Calculated properties

Compound; Space group; Case; Theory; Separation of the hafnium–oxygen neighbours most extended by the load when biaxially strained by 0% [Å]; Separation of the hafnium–oxygen neighbours most extended by the load when biaxially strained by 0.8% [Å]; Separation of the hafnium–oxygen neighbours most extended by the load when biaxially strained by 2% [Å]; Separation of the hafnium–oxygen neighbours most extended by the load when biaxially strained by 4% [Å]; Separation of the hafnium–oxygen neighbours most extended by the load when biaxially strained by 5% [Å]; Separation of the hafnium–oxygen neighbours most extended by the load when biaxially strained by 5.5% [Å]
HfO₂; No. 14; baddeleyite, a < b < c, β = 100°, (001) biaxial loading, ε_xx = ε_yy > 0, σ_zz = 0 with z normal to the plane; r²SCAN; 2.231; 2.245; 2.268; 2.319; 2.376; 2.403